Computed values

Calculations on adsorbed atomic B on the (110) surface of Mo [Im-3m] (unreconstructed, with the step along [1-11], on the vicinal (5 4 -1) surface with terraces 11.5 Å wide, one B per 8.1 Å of step, with B at the step, bonded to 2 Mo of the step's foot, 1 Mo of the terrace and 1 Mo of the step's edge) with DFT-PBEsol (remark: not checked against measurements) yield a relative energy ΔE with respect to the most favorable terrace site of -0.47 eV.
Calculations on atomic sulfur adsorbed on the (0001) surface of elemental ruthenium [P6₃/mmc] (unreconstructed, with the B step (close-packed, with a triangular microfacet), on the vicinal (01-19) surface with terraces 10.5 Å wide on average, between A and B steps in turn, one S per 8.1 Å of step, with S at the step, bonded to 1 Ru of the step's foot, 2 Ru of the terrace and 2 Ru of the step's edge) with DFT-PBEsol (remark: not checked against measurements) yield a relative energy ΔE with respect to the most favorable terrace site of 0.04 eV.
With RPBE on rescaled PBEsol geometries, we obtain for atomic chlorine adsorbed on the (111) surface of aluminium [Fm3̄m] (unreconstructed, with the B step (close-packed, with a triangular microfacet), on the vicinal (332) surface with terraces 13.1 Å wide, one Cl per 8.5 Å of step, with Cl at the step, bonded to 2 Al of the step's edge) (remark: not checked against measurements) a relative energy ΔE with respect to the most favorable terrace site of -0.21 eV.